1. the aqueous cleavage of the W-O bond of WO2(OH)-OWO2OH (a cluster model of WO3) by two HF, 3 further explicit waters, etchant at 1 mol/L, its parts already together, a path on which the metal first binds the new group: ωB97M-V/SMD//B3LYP-D4 (remark: this method missed its lab check; the metal has fewer neighbors than in many solids, so may react far more easily than its film; the metal may hold too few waters; ωB97M-V's barriers on metals are below measured ones; forms with a further bridge, which can be much lower, were left out) gas-phase electronic contribution to the activation free energy at 25 °C 26.1 kJ mol⁻¹, ΔΔG‡_solv (continuum model, 25 °C) 33.4 kJ mol⁻¹, vibrational zero-point term in the activation Gibbs energy at T = 25 °C -6.9 kJ mol⁻¹, thermal enthalpy term in the activation free energy at 25 °C -3.3 kJ mol⁻¹, entropy term (-TΔS) of the free energy barrier at 25 °C 6.0 kJ mol⁻¹
2. OH⁻-induced splitting of Sc(OH)F(H2O)-OSc(OH)2(H2O) (Sc2O3 model cluster) at its Sc–O bond under aqueous conditions, explicit solvation by 3 extra waters, 1 molar etchant, hydrolytic mechanism: ωB97M-V/SMD//B3LYP-D4 (remark: this method missed its lab check; the metal has fewer neighbors than in many solids, so may react far more easily than its film; the metal may hold too few waters; ωB97M-V's barriers on metals are below measured ones; forms with a further bridge, which can be much lower, were left out) gas-phase electronic contribution to the activation free energy at 25 °C 80.3 kJ mol⁻¹, ΔΔG‡_solv (continuum model, 25 °C) -33.6 kJ mol⁻¹, vibrational zero-point term in the activation Gibbs energy at T = 25 °C -9.6 kJ mol⁻¹, thermal enthalpy term in the activation free energy at 25 °C 2.4 kJ mol⁻¹, entropy term (-TΔS) of the free energy barrier at 25 °C -6.0 kJ mol⁻¹
3. the aqueous cleavage of the Si-Si bond of Si(OSiH3)(SiH3)(OH)-SiH3 (a cluster model of silicon with oxygen) by F⁻, 3 further explicit waters, etchant at 1 mol/L, associative path: ωB97M-V/SMD//B3LYP-D4 (remark: this method missed its lab check) gas-phase electronic contribution to the activation free energy at 25 °C -107.3 kJ mol⁻¹, ΔΔG‡_solv (continuum model, 25 °C) 80.8 kJ mol⁻¹, vibrational zero-point term in the activation Gibbs energy at T = 25 °C 9.4 kJ mol⁻¹, thermal enthalpy term in the activation free energy at 25 °C -2.4 kJ mol⁻¹, entropy term (-TΔS) of the free energy barrier at 25 °C 59.7 kJ mol⁻¹
4. rupture of the silicon–oxygen bond of the low-k organosilicate model compound Si(CH3)(OH)2-OSiH3 by the F⁻ anion in an aqueous medium, 2 additional explicit water molecules, 1 M etchant, associative mechanism: ωB97M-V/SMD//B3LYP-D4 (remark: this method missed its lab check) gas-phase electronic contribution to the activation free energy at 25 °C -108.1 kJ mol⁻¹, ΔΔG‡_solv (continuum model, 25 °C) 90.1 kJ mol⁻¹, vibrational zero-point term in the activation Gibbs energy at T = 25 °C 12.1 kJ mol⁻¹, thermal enthalpy term in the activation free energy at 25 °C -2.6 kJ mol⁻¹, entropy term (-TΔS) of the free energy barrier at 25 °C 56.1 kJ mol⁻¹
5. aqueous-phase reaction in which peroxyacetic acid oxidizes the Ge-Ge bond of the germanium model cluster Ge(GeH3)(OH)F-GeH3, reactants plus 3 explicit H2O, etchant conc. 1 M, multistep oxidative route: ωB97M-V/SMD//B3LYP-D4 (remark: this method missed its lab check; B3LYP-D4 and ωB97M-V disagree, so the saddle may be misplaced; probably too high, as this functional overestimates saddles with a long O-O bond; ωB97M-V's barriers for Ge and SiGe are far above those from measured etch rates) gas-phase electronic contribution to the activation free energy at 25 °C 30.2 kJ mol⁻¹, ΔΔG‡_solv (continuum model, 25 °C) 17.2 kJ mol⁻¹, vibrational zero-point term in the activation Gibbs energy at T = 25 °C 1.7 kJ mol⁻¹, thermal enthalpy term in the activation free energy at 25 °C -0.4 kJ mol⁻¹, entropy term (-TΔS) of the free energy barrier at 25 °C 56.9 kJ mol⁻¹
6. water attack on cluster-modeled GeO (Ge(OH)-OGeOH) with Ge-O bond rupture in aqueous solution, extra explicit H2O: 3, medium: pure water, mechanism: associative: ωB97M-V/SMD//B3LYP-D4 (remark: this method missed its lab check) gas-phase electronic contribution to the activation free energy at 25 °C 55.0 kJ mol⁻¹, ΔΔG‡_solv (continuum model, 25 °C) -18.8 kJ mol⁻¹, vibrational zero-point term in the activation Gibbs energy at T = 25 °C -7.5 kJ mol⁻¹, thermal enthalpy term in the activation free energy at 25 °C -5.7 kJ mol⁻¹, entropy term (-TΔS) of the free energy barrier at 25 °C 13.2 kJ mol⁻¹
7. oxidation of the Si–Ge bond in SiH(OH)2-GeH3 (a cluster model of SiGe) by aqueous H2O2 in the presence of HCl, 3 extra explicit H2O, preassociated etchant at 1 mol/L, multistep oxidation: ωB97M-V/SMD//B3LYP-D4 (remark: this method missed its lab check; ωB97M-V's barriers for Ge and SiGe are far above those from measured etch rates) gas-phase electronic contribution to the activation free energy at 25 °C 11.4 kJ mol⁻¹, ΔΔG‡_solv (continuum model, 25 °C) 21.9 kJ mol⁻¹, vibrational zero-point term in the activation Gibbs energy at T = 25 °C -0.2 kJ mol⁻¹, thermal enthalpy term in the activation free energy at 25 °C -1.1 kJ mol⁻¹, entropy term (-TΔS) of the free energy barrier at 25 °C 54.5 kJ mol⁻¹
8. aqueous acid attack by H3O⁺ on cluster-modeled AlSb (Al(OH)2(H2O)-SbH2) with hydrolytic Al-Sb bond rupture, explicit solvation by 3 extra waters, 1 molar etchant, hydrolytic mechanism: ωB97M-V/SMD//B3LYP-D4 (remark: this method missed its lab check; the metal has fewer neighbors than in many solids, so may react far more easily than its film; the metal may hold too few waters; ωB97M-V's barriers on metals are below measured ones) gas-phase electronic contribution to the activation free energy at 25 °C 90.4 kJ mol⁻¹, ΔΔG‡_solv (continuum model, 25 °C) -72.3 kJ mol⁻¹, vibrational zero-point term in the activation Gibbs energy at T = 25 °C 2.8 kJ mol⁻¹, thermal enthalpy term in the activation free energy at 25 °C -1.6 kJ mol⁻¹, entropy term (-TΔS) of the free energy barrier at 25 °C 4.2 kJ mol⁻¹
9. aqueous cleavage of the Si-O bond of Si-OH at a bridgehead of the cage Si(OSiH2O)3SiH (a cluster model of SiO2) by acid hydrolysis with H3O⁺, 3 additional explicit water molecules, 1 M etchant, associative mechanism: ωB97M-V/SMD//B3LYP-D4 (remark: this method missed its lab check; probably too high, as the hydronium must stay beside the bond) gas-phase electronic contribution to the activation free energy at 25 °C 11.7 kJ mol⁻¹, ΔΔG‡_solv (continuum model, 25 °C) -2.1 kJ mol⁻¹, vibrational zero-point term in the activation Gibbs energy at T = 25 °C 12.0 kJ mol⁻¹, thermal enthalpy term in the activation free energy at 25 °C -3.3 kJ mol⁻¹, entropy term (-TΔS) of the free energy barrier at 25 °C 65.2 kJ mol⁻¹